wurtzite GaN with Sc on an Ga site paired with a vacant N site at the 180° domain wall on (21-30), stepped IDB* (a kink each 2½ cells), propagating through movement of those kinks, net defect charge +1, defect coordinates (0.333, 0.667, 0) and (0.333, 0.667, -0.5) referred to the cell of the nonpolar parent phase, one defect in each 87 Å² of wall | r2SCAN+rVV10 (remark: not checked against measurements) | barrier for the same area of wall without the defect 1.138 eV
wet-etch step in which HF in water breaks the Si-C bond of the SiC or SiCO model cluster SiF3-CH2SiH3, extra explicit waters: 3, etchant: 1 M, mechanism: associative | PBE0-D3(BJ)/SMD//B3LYP-D4 (remark: this method missed its lab check; the change with temperature is unreliable) | log10 of the Eyring rate per bond in s⁻¹ (80 °C, 1 mol/L of etchant) -9.2
aqueous cleavage of the Si-O bond of SiF3-OSiH3 (a cluster model of SiO2) by water (helped by NH4⁺), extra explicit waters: 3, etchant: 1 M, mechanism: associative | ωB97M-V/C-PCM//B3LYP-D4 (remark: this method missed its lab check) | Gibbs energy barrier at 25 °C (largest rise from the reactants or any minimum reached first) 52.3 kJ/mol | log10 of the Eyring rate per bond in s⁻¹ (25 °C, 1 mol/L of etchant) 3.6
gas-phase ion-pair formation e⁻ + ZnCl2(NCMe) → ZnCl(NCMe)⁺ + Cl⁻ + e⁻, NCMe: acetonitrile | PBE0-D3(BJ)//ωB97X-D3(BJ) (remark: not checked against measurements) | thermochemical threshold energy at 0 K 6.81 eV